| Compound | Space group | System | Theory | Remark | Isotropic ¹⁴N hyperfine coupling a [MHz] | Axial ¹⁴N hyperfine coupling b (A∥ = a + 2b) [MHz] | Quadrupole coupling eQVzz/h of ¹⁴N [MHz] | Net spin on the atom (in its Voronoi cell) [electrons] |
|---|---|---|---|---|---|---|---|---|
| aluminum nitride | - | Y–C complex (Y_Al–C_N), charge 0, spin 1/2, about C3v symmetry, nucleus: N with 4 Al at 1.88 to 1.90 Å, 2.88 Å from the atom with the most spin, mean of 3 alike | DD-PBE0 on HSE06 geometries | - | 7.19 | 2.54 | 0.16 | 0.045 |
| wurtzite GaN | P63mc | Fe on Ga's site next to Li on Ga's site, charge 0, spin 5/2, about C1 symmetry, nucleus: N with 3 Ga at 1.94 to 1.96 Å and 1 Li at 2.30 Å, 3.84 Å from the atom with the most spin | DD-PBE0 on HSE06 geometries | the ground state is unsure; may be spin-contaminated | 4.81 | 6.94 | 4.11 | 0.742 |
| h-boron nitride | P6_3/mmc | C–Be complex (C_N–Be_B), at the measured lattice, charge 0, spin 1, about C2v symmetry, nucleus: N with 3 B at 1.44 to 1.46 Å, 2.4 Å from the atom with the most spin, mean of 2 alike | PBEsol on HSE06 geometries | the ground state is unsure | 5.93 | -1.25 | 0.07 | 0.082 |